First-principles data

| Compound | Space group | System | Functional | Remark | ΔHf [eV per atom] |
|---|---|---|---|---|---|
| Mn2Cd2AsPI2 | P3m1 | (2,2) superlattice | MACE-MPA-0 (machine-learned potential) | - | -0.1 |
| ScBiSe2Te | - | sheet | DFT (LDA) | - | -0.8 |
| Mg3Zn3S2Se4 | P-4m2 | 1 + 1 superlattice | WC | doubtful: it includes the strain energy of another functional's geometry | -1.0 |
| GaSe | - | sheet | LAK | doubtful: it includes the strain energy of another functional's geometry | -0.7 |
| Pb4C2SiGe | Pm | (1,1) superlattice | WC | - | 1.1 |
| Fe2MnCoPd2Ni2 | Pmmm | (2,2) superlattice | DFT-PBEsol | - | 0.0 |
| ZnCdSeTe | P3m1 | (4,4) superlattice | DFT-PBEsol | - | -0.5 |
| MgInNb6 | P-4m2 | (2,2) superlattice | DFT-PBEsol | - | 0.1 |
| TaNbN2 | P321 | - | PET-MAD-S 1.6 (machine-learned potential) | - | -1.3 |
| CdI2 | - | isolated sheet | PBE+D3(BJ) | - | -0.8 |
| Ti2Ni2SiGe | R3m | (2,2) superlattice | DFT-PBE | - | -0.7 |
| cubic perovskite BaSnO3 | - | - | DFT-r2SCAN | doubtful: it includes the strain energy of another functional's geometry | -2.5 |
| V2TaTiC4 | P2/c | (2,2) superlattice | AM05 | doubtful: it includes the strain energy of another functional's geometry | -0.6 |
| PdNiSe4 | P2/m | - | DFT (LDA) | doubtful: it includes the strain energy of another functional's geometry | -0.3 |
| NbW3 | R-3m | - | DFT (LDA) | - | -0.1 |
| HfTiBC | Pc | (2,2) superlattice | DFT-PBEsol | - | -0.6 |
| Tl2O | - | isolated sheet | PBEsol+D3(BJ) | - | -0.4 |
| CsKSn2P2 | P3m1 | 2 + 2 superlattice | DFT-PBEsol | - | -0.4 |
| Nb3CN2 | P-6m2 | - | DFT (LDA) | - | -1.3 |
| Heusler Co2MnTi | Fm-3m | - | PW91 | doubtful: it includes the strain energy of another functional's geometry | -0.3 |
| Sc2AlN3 | Immm | - | TPSS | doubtful: it includes the strain energy of another functional's geometry | -1.7 |
| Mg2Pt2TlHgSi2 | P3m1 | (3,3) superlattice | PET-OMAD-S (machine-learned potential) | - | -0.4 |
| InGaSb2 | P3m1 | (4,4) superlattice | SCAN | doubtful: it includes the strain energy of another functional's geometry | -0.1 |
| Pd4SnPbGe2 | Pm | (1,1) superlattice | DFT (LDA) | - | -0.5 |